First-principles data

Compound  Symmetry  System  Theory  Remark  Result
Li₂Ge  #63  -  PBEsol  -  average volume per atom 15.0 Å³/atom
ordered Ba₀.₅Sr₀.₅AgP₀.₅As₀.₅  #44  -  HISS  -  hole effective mass mh* harmonically averaged over directions 0.129 mₑ; alloy formation enthalpy from the P6̄m2 parent compounds Sr₂Ag₂PAs and Ba₂Ag₂PAs 9.404 meV per atom
MgZn₈  #139  -  PBEsol  without LO-TO splitting  highest phonon wavenumber at q = 0 (without LO–TO splitting) 255 cm⁻¹
SnTi₂S₆  #12  -  revTPSS  doubtful  hole effective mass mh* harmonically averaged over directions 0.501 mₑ
Ba₂AuP  #160  -  PBEsol  -  average volume per atom 34.9 Å³/atom
FrRbTiCl₆  #216  -  r2SCAN  doubtful  hole effective mass mh* harmonically averaged over directions 2.135 mₑ
V4C2AsSe  P-6m2  on the lattice of Ti4C2AsSe  BEEF-vdW  -  N(E) within ~0.2 eV of EF 0.891 states/eV per atom
NbNi₃Al₄  #6  -  r2SCAN  -  density ρ 5.873 g/cc; average nearest-neighbour interatomic distance 2.446 Å; unit-cell parameter a 5.244 Å; lattice constant b 3.930 Å; cell parameter along the c axis 5.372 Å; conventional-cell β 105.7 deg
Ti2Ir  I4/mmm  -  r2SCAN  -  theoretical bandgap energy 0.00 eV
ScAgF₄  #123  -  HSE06+BSE  -  lowest direct exciton binding energy 1.671 eV; refractive index at λ = 589 nm from the Bethe–Salpeter equation 1.698
TiP₂S₆  #146  -  LDA  -  electron effective mass m* 1.17 mₑ
La₆MoO₁₂  #148  at 4 GPa  HSE06  -  theoretical bandgap energy 3.69 eV
ordered Mg₀.₅Cd₁.₅PbO₄  #166  -  PBEsol  -  lowest zone-centre optic mode frequency (negative when imaginary) 65.09 cm⁻¹
BaCa₈As₆  #148  -  MACE-MPA-0 (machine-learned potential)  -  ΔEf -1.16 eV per atom
NaTlAu₂Te₂  #164  -  r2SCAN  -  unit-cell parameter a 4.677 Å; cell parameter along the c axis 8.999 Å; density ρ 8.538 g/cc; average nearest-neighbour interatomic distance 2.964 Å
BaPdH₂  #166  -  rSCAN  -  hole effective mass mh* harmonically averaged over directions 0.454 mₑ